Calculated properties

Task: estimate the HSE06 result for a Ge dangling bond (backed by three Ge) with added Cl near the interface of GeO2 on Ge(001) (1.5 Å into the Ge from interface 2) (remark: one site in one model; the site was built around H, so may be tight; a lower structure may be missing; not checked against measurements).
Answer: passivation reaction energy ΔEr (products minus reactants, Cl2 molecules as the atom reservoir, EF at mid-gap of Ge) -1.02 eV and passivation energy with HCl, releasing 1/2 H2 (negative if exothermic, Fermi level at Ge midgap) -0.04 eV